First-principles data

monoclinic (P21/c) HfO2 with Ce on 6.25% of the cation sites, clamped to the polar phase's (001) plane at -1% biaxial strain, in its own lowest orientation, one quasi-random Hf30Ce2O64 cell
functional: r²SCAN+rVV10
effective coordination number around Ce: 6.6
mean bond length around Ce: 2.236 Å
effective coordination number around Hf: 6.7
mean bond length around Hf: 2.119 Å
effective coordination number around O: 3.4
mean bond length around O: 2.125 Å

tetragonal (P42/nmc) Hf0.5Zr0.5O2 with Al on 6.25% of the cation sites, Ce on 3.12% of the cation sites and compensating vacancies on 1.56% of the O sites, stress-free, one quasi-random Zr15Hf14Al2CeO63 cell
functional: r²SCAN+rVV10
remark: the tetragonal cell is distorted, and is tetragonal only on average
effective coordination number around Ce: 7.3
mean bond length around Ce: 2.301 Å
effective coordination number around O: 3.1
mean bond length around O: 2.109 Å

Ce-substituted Pca2₁ ZrO2, 25% of cation sites, no applied stress, one SQS realization with cell contents Zr24Ce8O64
functional: r²SCAN+rVV10
remark: the polar phase is strongly distorted
effective coordination number around Ce: 6.9
mean bond length around Ce: 2.284 Å
effective coordination number around Zr: 6.6
mean bond length around Zr: 2.152 Å
effective coordination number around O: 3.3
mean bond length around O: 2.177 Å

Ce-substituted HfO2 with the tetragonal P42/nmc structure and an Ce cation fraction of 12.5%, coherent with the (111) plane of the polar phase at +2% biaxial strain, in its own most stable orientation, one SQS supercell (Hf28Ce4O64)
functional: r²SCAN+rVV10
remark: the tetragonal cell is distorted, and is tetragonal only on average
effective coordination number around Ce: 7.4
mean bond length around Ce: 2.310 Å
effective coordination number around Hf: 6.5
mean bond length around Hf: 2.133 Å
effective coordination number around O: 3.3
mean bond length around O: 2.153 Å